{"compound": "GaV2O5", "space_group": "P-1", "system": "(01-1)-oriented surface, terminated by Ga over a half layer of O, O and V", "method": "r2SCAN meta-GGA", "vacuum work function [eV]": 4.9}
{"compound": "ScZr6In", "space_group": "P4/mmm", "system": "(101)-oriented surface, terminated by a half layer of Zr over ZrIn", "method": "r2SCAN meta-GGA", "vacuum work function [eV]": 3.4}
{"compound": "V3AlC2", "space_group": "P63/mmc", "system": "(0001)-oriented surface, terminated by V over C", "method": "r2SCAN meta-GGA", "vacuum work function [eV]": 4.7}
{"compound": "EuPtAs", "space_group": "I41md", "system": "(101) surface, ending in Eu over As", "method": "r2SCAN meta-GGA", "vacuum work function [eV]": 2.8}
{"compound": "ThPSe", "space_group": "P4/nmm", "system": "(101)-oriented surface, terminated by Se over P", "method": "r2SCAN meta-GGA", "vacuum work function [eV]": 4.1}
{"compound": "CdRh2O4", "space_group": "Fd-3m", "system": "(110) surface, ending in half a plane of Rh over O", "method": "r2SCAN meta-GGA", "vacuum work function [eV]": 5.0}
{"compound": "MoGa4", "space_group": "Im-3m", "system": "(100)-oriented surface, terminated by Mo over 4 Ga", "method": "r2SCAN meta-GGA", "vacuum work function [eV]": 2.4}
{"compound": "BaIrGe3", "space_group": "I4mm", "system": "(101)-oriented surface, terminated by Ba over Ge and Ir", "method": "r2SCAN meta-GGA", "vacuum work function [eV]": 1.8}
{"compound": "Fe2VSi", "space_group": "Fm-3m", "system": "(100) surface, ending in 2 Fe over VSi", "method": "r2SCAN meta-GGA", "vacuum work function [eV]": 4.3}
{"compound": "YIrSi3", "space_group": "I4mm", "system": "(101) surface, ending in Si over Si and Ir", "method": "r2SCAN meta-GGA", "vacuum work function [eV]": 4.8}
{"compound": "Ba12Ga3O4", "space_group": "Im-3", "system": "(110)-oriented surface, terminated by a half layer of Ba over 2 Ba and Ba2Ga2O2", "method": "r²SCAN+rVV10", "vacuum work function [eV]": 2.3}
{"compound": "L12 Cu3Au", "space_group": "Pm-3m", "system": "(100)-oriented surface, terminated by CuAu over 2 Cu", "method": "r2SCAN meta-GGA", "vacuum work function [eV]": 4.8}
{"compound": "IrSn4", "space_group": "P3121", "system": "(10-10)-oriented surface, terminated by Sn over Ir", "method": "r2SCAN meta-GGA", "vacuum work function [eV]": 4.4}
{"compound": "Y3Mg3AgAu2", "space_group": "P-62m", "system": "(10-10)-oriented surface, terminated by YMgAg over Mg", "method": "r2SCAN meta-GGA", "vacuum work function [eV]": 3.5}
{"compound": "Mn8N", "space_group": "I4/mmm", "system": "(001) surface, ending in Mn over 2 Mn", "method": "r2SCAN meta-GGA", "vacuum work function [eV]": 3.7}
{"compound": "Mg2Ir5AlB2", "space_group": "P4/mbm", "system": "(210) surface, ending in Ir2B2 over Ir", "method": "r2SCAN meta-GGA", "vacuum work function [eV]": 5.2}